bare zinc-blende ZnS(110), recoil ejection of S from the surface, kick along the outward normal to the S atom, which has 3 S-Zn bonds to the surface and lies 0.01 Å below the highest atom, 1.22 nm² cell at 0 K; RPBE on r2SCAN geometries (remark: not checked against measurements); frozen-atom removal energy (to take neutral S far away with every atom frozen) 5.89 eV
fluorinated MgO(111), with 13.1 bridging F per nm², surface F atom (bonded to 3 Mg, and to Al of the adsorbate; 0.2 Å above the adsorbate-free surface's top heavy atom) beside intact adsorbed AlCl3, coverage 1.09 per nm²; r2SCAN+rVV10; shortest bond length F-Mg 2.11 Å; longest bond length F-Mg 2.12 Å; bond length F-Al (to the adsorbate) 2.03 Å
non-crystalline In–Ga–Zn oxide with [In]:[Ga]:[Zn] = 2:1:2, In atom (neighbours O at 2.08, 2.13, 2.15, 2.18, 2.21 and 2.44 Å; nearest metal Zn at 3.09 Å; 4.77 Å from the defect) at an O vacancy (charge +1; the missing O was bonded to 3 In; nearest metals In at 2.1 Å, In at 2.2 Å, In at 2.6 Å, In at 3.3 Å and Zn at 3.5 Å); LAK on r2SCAN geometries (remark: not checked against measurements; a learned potential made the glass; the isotropic part lacks core polarization; this form is never the stable one in HSE06); isotropic ¹¹⁵In hyperfine coupling 42.7 MHz; principal ¹¹⁵In hyperfine value (smallest in size) 41.3 MHz; principal ¹¹⁵In hyperfine value (middle in size) 41.5 MHz; principal ¹¹⁵In hyperfine value (largest in size) 45.1 MHz
otherwise H-terminated Si(001)-(2×1), reaction CH3* + H* → CH4(g) (recombinative desorption) at the two atoms of one dimer (Si-CH3 and Ge-H), 2.36 nm² cell; transition-state theory on ωB97M-V//r2SCAN+rVV10 (remark: r2SCAN+rVV10 missed its lab check on barriers; a higher saddle may lie on the way; other bonds change too; the surface rearranged as it relaxed); log10 of the rate constant of crossing the barrier in s⁻¹ (400 °C) -7.6; log10 of the rate constant of crossing the barrier in s⁻¹ (600 °C) -2.7; log10 of the rate constant of crossing the barrier in s⁻¹ (800 °C) 0.3; log10 of the rate constant of crossing the barrier in s⁻¹ (1000 °C) 2.4
rutile TiO2 (P4_2/mnm), W-for-Ti substitution, charge +1, spin 1/2, about D2h symmetry, nucleus: Ti with 6 O at 1.93 to 1.99 Å, 2.98 Å from the atom with the most spin, mean of 2 alike; hybrid DFT (HSE06); net spin on the atom (in its Voronoi cell) 0.034 electrons; net s spin on the atom (in its PAW sphere) 0.003 electrons; net p spin on the atom (in its PAW sphere) 0.001 electrons; net d spin on the atom (in its PAW sphere) 0.031 electrons
Ru (P63/mmc), interstitial F, most stable site, F next to 4 Ru; DFT (r2SCAN); shortest F-Ru distance 1.93 Å; distance of F from the nearest ideal Ru site 1.48 Å
low-density a-InGaZnO4 (ρ = 4.75 g/cm³), Zn atom (neighbours O at 1.85, 1.86 and 2.00 Å; nearest metal Ga at 3.13 Å; 4.3 Å from the defect) at interstitial H (charge 0; as H on metal; nearest metals In at 1.8 Å, Ga at 3.0 Å, Ga at 3.6 Å, Zn at 3.6 Å and Zn at 4.3 Å); DFT (r2SCAN) (remark: a learned potential made the glass; the structure isn't a minimum in HSE06; the isotropic part lacks core polarization; this form is never the stable one in HSE06); isotropic ⁶⁷Zn hyperfine coupling -15.1 MHz; principal ⁶⁷Zn hyperfine value (smallest in size) -11.4 MHz; principal ⁶⁷Zn hyperfine value (middle in size) -14.0 MHz; principal ⁶⁷Zn hyperfine value (largest in size) -19.8 MHz
non-crystalline In–Ga–Zn oxide with [In]:[Ga]:[Zn] = 1:1:4, Zn atom (bonded to 5 O; 2.80 Å from the defect) at interstitial H (charge -1; as a hydroxyl; nearest metals Ga at 2.5 Å, In at 2.5 Å, In at 2.6 Å, In at 2.7 Å and Zn at 2.8 Å); DFT (r2SCAN) (remark: such values missed their lab check; a learned potential made the glass; it may ionize in a larger cell; metals trap two of the electrons, and in HSE06 such forms are almost never as stable as charge +1; includes a lasting rearrangement of the glass); quadrupole coupling C_Q of ⁶⁷Zn 8.8 MHz; field-gradient asymmetry η 0.83
Al3Ni2(0001) (P-3m1), outer planes as cut: Al/Ni/Al/Ni at depths of 0.0/1.0/1.7/2.4 Å, axes: 4.0 × 4.0 × 4.9 Å; RPBE//rev-vdW-DF2 (remark: not checked against measurements); surface energy 1.57 J/m²
gaseous W(OSiH2OSiH2OSiH2OSiH2F)F5; ωB97X-D3(BJ); dipole moment 3.32 D
monoclinic HfO2 (P21/c), S on O's site, threefold O site, neutral, S relaxed off the site, 1e20 defects/cm³; HSE06 (partly with r2SCAN force constants) + T-matrix and Boltzmann transport (remark: the same calculation in r2SCAN missed its lab check; the host's anharmonic force constants fit less well than usual); mean phonon-defect scattering rate (1.5 THz) 2.2 ns⁻¹; mean phonon-defect scattering rate (2 THz) 9.7 ns⁻¹; mean phonon-defect scattering rate (3 THz) 57 ns⁻¹; mean phonon-defect scattering rate (4 THz) 67 ns⁻¹; mean phonon-defect scattering rate (6 THz) 100 ns⁻¹; mean phonon-defect scattering rate (8 THz) 120 ns⁻¹
reaction H2O + GeHF2(SiH3) → H2 + GeF2(OH)(SiH3) in aqueous solution, undissociated molecules at 1 mol/L in pure water, no explicit solvent; ωB97M-V/SMD//B3LYP-D4 (remark: checked against only a few measurements); Gibbs energy of reaction at 25 °C -24.3 kJ/mol; electronic energy of reaction -10.5 kJ/mol
gas-phase addition pathway from WO2Cl2 + HCHO to W(HCOO)(OH)Cl2; ωB97M-V//ωB97X-D3(BJ); Eckart tunneling factor at the highest transition state (100 °C, singlet path) 26; Eckart tunneling factor at the highest transition state (200 °C, singlet path) 4.6; Eckart tunneling factor at the highest transition state (300 °C, singlet path) 2.6; Eckart tunneling factor at the highest transition state (400 °C, singlet path) 1.9
Si(100)(2×1) with two H atoms per dimer (one on each Si), etch step (*Si)SiBr3 + HBr(g) → *SiH + SiBr4(g) (HBr breaking the last Si-Si back bond; once the site has reacted with 2 HBr), 1.18 nm² cell; r2SCAN+rVV10 (remark: this method missed its lab check on barriers; a lower path may exist); activation barrier (from the adsorbed state) 1.87 eV; transition-state energy (relative to the separated reactants) 1.66 eV; overall barrier (largest rise from any state to a later one, desorption included) 1.87 eV
non-crystalline In–Ga–Zn oxide with [In]:[Ga]:[Zn] = 3:1:2, O atom (of a hydroxyl; neighbours Zn at 1.99 Å (which has 5 O), In at 2.21 Å (6 O), In at 2.45 Å (6 O); H at 0.967 Å; 0.97 Å from the defect) at interstitial H (charge +1; as a hydroxyl; nearest metals Zn at 2.5 Å, Ga at 2.5 Å, In at 2.6 Å, In at 2.8 Å and In at 2.9 Å); r2SCAN ΔSCF (remark: a learned potential made the glass; without the cell's charged background, about 0.2 eV higher per unit of positive charge); core-level O 1s binding-energy shift (relative to its element's mean in the defect-free film) 1.63 eV
single titanium atom on free-standing monolayer 1H-MoS2 with O in place of both S atoms of one column; RPBE on r2SCAN+rVV10 geometries (remark: the same calculation in r2SCAN+rVV10 missed its lab check; a lower state that displaces an atom of the sheet isn't counted); binding energy (at its deepest site, against the free atom, positive if bound) 3.02 eV; energy relative to an adatom on the pristine sheet (at its deepest site) -0.94 eV
polar orthorhombic (Pca21) Hf0.5Zr0.5O2 with Ga on 18.8% of the cation sites and compensating vacancies on 4.69% of the O sites, stress-free, one quasi-random Hf13Zr13Ga6O61 cell; r2SCAN+rVV10 (remark: not checked against measurements); mean optical permittivity 4.69
regular network Al-O bond near the interface of a-Al2O3 with an a-HfO2 overlayer, 1.3 Å into the amorphous Al2O3 from interface 1, total charge 0, reaction: Al-O + H2 → Al-H + H-O; r2SCAN + harmonic transition-state theory (remark: one path at one site in one model; the bonds that change differ from those named; only H's modes are counted, with one too many at the saddle; no tunnelling; not checked against measurements); kinetic isotope effect on the forward rate, hydrogen over deuterium (at 125 °C) 1.4; kinetic isotope effect on the forward rate, hydrogen over deuterium (at 400 °C) 1.3; kinetic isotope effect on the reverse rate, hydrogen over deuterium (at 125 °C) 1.6; kinetic isotope effect on the reverse rate, hydrogen over deuterium (at 400 °C) 1.2
gaseous InBr3(SMe2); PBE0-D3(BJ); dipole moment 5.98 D; HOMO energy -8.06 eV; calculated HOMO-LUMO gap 6.06 eV; zero-point energy 209.7 kJ/mol; standard entropy at 298 K 494 J/(mol K); harmonic wavenumber of the strongest infrared band 270 cm-1
alpha-quartz SiO2 (P3_221), interstitial Cu neighboring a B-for-Si substitution, charge -1, spin 1/2, about C2 symmetry, nucleus: Si with 4 O at 1.65 to 1.71 Å and 1 Cu at 2.34 Å, 2.34 Å from the atom with the most spin; r2SCAN on HSE06 geometries (remark: this charge is never the stable one; the isotropic part lacks core polarization); isotropic ²⁹Si hyperfine coupling a -273 MHz; axial ²⁹Si hyperfine coupling b (A∥ = a + 2b) -19.9 MHz
N_O in amorphous In-Zn oxide (In:Zn = 2:1), at an O site originally bonded to Zn at 1.90 Å, In at 2.05 Å, In at 2.08 Å, Fermi level at the conduction band minimum, against ½N2 and ½O2; HSE06 (relaxed in HSE06) (remark: a learned potential made the glass; not checked against measurements, and a related check on crystals missed; one site in one model); formation energy (charge +1) 4.64 eV; formation energy (charge 0) 4.39 eV
polar o-phase (Pca21) ZrO2 (101) film with 10 layers of metal ions and vacuum on both sides, polar axis c, bare, faces named by its polarization as cut; r2SCAN+rVV10 (remark: not checked against measurements; the film left that phase as it relaxed, and what it became depends on the search); spacing between cation layers 7 and 8 (counted from the polarization's positive face) 1.525 Å; spacing between cation layers 8 and 9 (counted from the polarization's positive face) 2.207 Å; spacing between cation layers 9 and 10 (counted from the polarization's positive face) 1.333 Å
h-BN-like Ga0.75Sc0.25N with 4.17% La substitution on the cation sublattice, layers constrained to be planar, stress-free, one quasi-random Ga34Sc12La2N48 cell; r2SCAN+rVV10; effective coordination number of Ga 3.8; mean bond length of Ga 1.985 Å; effective coordination number of Sc 4.6; mean bond length of Sc 2.122 Å; effective coordination number of La 4.8; mean bond length of La 2.338 Å
amorphous SiO2 with a monoclinic HfO2(001) overlayer, Si atom (bonded to 1 H at 1.44 Å and 3 O at 1.61 to 1.64 Å; bonded to the added H; 1.5 Å into the amorphous SiO2 from the interface) at interstitial H (charge -1; 1.3 Å into the amorphous SiO2 from the interface) in a stack; PBEsol ΔSCF on HSE06 geometries (remark: atoms' shifts narrowly missed their lab check; one small model of the interface; the frozen core made Si's shifts 12% too large in test molecules); core-level Si 2p binding-energy shift (relative to the same atom without the defect) -1.62 eV; initial-state part of the Si 2p shift (relative to the same atom without the defect) -1.55 eV; final-state (screening) part of the Si 2p shift (relative to the same atom without the defect) -0.07 eV
tetragonal P42/nmc Hf0.5Zr0.5O2 with Mg substituting 6.25% of the cation sites and charge-compensating vacancies on 3.12% of the O sites, stress-free, one quasi-random Hf15Zr15Mg2O62 cell; r2SCAN+rVV10 (remark: this method missed its lab check); energy relative to the polar Pca21 phase 4.8 meV per formula unit
Fe(HCO3)(OH)(H2O)4⁺ (aq), octahedral, sextet, ligand bound by 1 O, protonated at O; ligand, in any protonation state: carbonate; ωB97M-V/SMD//B3LYP-D4 with no outer waters; intrinsic atomic orbital charge on Fe 1.90 e; intrinsic atomic orbital charge on the carbonate ligand -0.7 e; mean intrinsic atomic orbital charge per water ligand 0.09 e; intrinsic atomic orbital charge on the hydroxide ligand -0.57 e; intrinsic atomic orbital charge on the most positive H 0.443 e; spin population on Fe 4.30
self-diffusion in pure bulk molybdenum; r2SCAN+rVV10 (remark: the same calculation in r2SCAN missed its lab check); migration barrier of the Mo vacancy 1.36 eV
Rh2Si (Pnma), Rh vacancy, site of multiplicity 4 and symmetry .m., lowest such form found; r2SCAN + dilute-defect thermodynamics with r2SCAN vibrations (remark: this method missed its lab check on diffusion in compounds); log10 of the equilibrium concentration per lattice site at 400 °C (stoichiometric crystal) -10.3; log10 of the equilibrium concentration per lattice site at 400 °C (0.2 at.% excess Rh) -13.0; log10 of the equilibrium concentration per lattice site at 400 °C (0.2 at.% excess Si) -5.1
MoP (P-6m2), substrate-free layer, 0.8 nm thick, parallel to the (0001) plane, 5 atomic layers, both faces Mo-terminated, with 5.5 Cl atoms/nm² adsorbed in an ordered layer on the top face, 300 K, current along [1-100]; DFT (r2SCAN) (remark: not checked against measurements; the adsorbed atoms are so close that they probably repel and overlap); ballistic conductance per width (Fermi level shifted by -0.2 eV) 8.63 G₀/nm; ballistic conductance per width (Fermi level shifted by -0.1 eV) 7.64 G₀/nm; ballistic conductance per width (Fermi level shifted by +0.1 eV) 5.48 G₀/nm; ballistic conductance per width (Fermi level shifted by +0.2 eV) 5.72 G₀/nm
reaction MoH2(Cp)* → MoH(Cp)* + H* on Mo/N-terminated β-Mo2N(001); harmonic transition-state theory on rev-vdW-DF2 (remark: this method missed its lab check on barriers); log10 of the forward rate constant in s⁻¹ (200 °C) 9.3; log10 of the forward rate constant in s⁻¹ (300 °C) 10.0; log10 of the forward rate constant in s⁻¹ (400 °C) 10.5; log10 of the backward rate constant in s⁻¹ (300 °C, per site at unit coverages) 10.7
sinoite (Si2N2O), Si vacancy neighboring an O-on-N antisite defect, charge 0, spin 1/2, about C1 symmetry, nucleus: Si with 1 O at 1.61 Å and 3 N at 1.69 to 1.79 Å, 2.51 Å from the atom with the most spin; DD-PBE0 on HSE06 geometries (remark: the isotropic part lacks core polarization); isotropic ²⁹Si hyperfine coupling a -13.4 MHz; axial ²⁹Si hyperfine coupling b (A∥ = a + 2b) -1.86 MHz
clean NiSi(010) slab (Miller indices referred to the Pnma cell with b shortest), surface Ni atom (bonded to 4 Si, and to C and Ga of the adsorbate; 0.4 Å above the adsorbate-free surface's top heavy atom) beside intact adsorbed GaEt3, coverage 0.89 per nm²; r2SCAN ΔSCF on r2SCAN+rVV10 geometries (remark: its lab check passed, but had no case like this; the thin slab distorts; the surface is metastable, as it has a lower form; partly dissociated, with a bond stretched by over 18%; its calibration, in a metal, may not carry over; at best metastable, as a reacted form is lower); core-level Ni 2p3/2 binding energy (from the Fermi level, calibrated to one measured line) 853.21 eV